At the an optimally tuned hybrid (PBE-based) level, MgAl2Te4 (I-4, tetragonal) shows a tuned share of exact exchange at short range of 38.3 % and a spread of the Wannier function that it's tuned on of 2.92 Å².
At the an optimally tuned hybrid (PBE-based) level, Sr3Al2O6 (I4/mmm, tetragonal) shows a tuned share of exact exchange at short range of 30.6 % and a spread of the Wannier function that it's tuned on of 1.21 Å².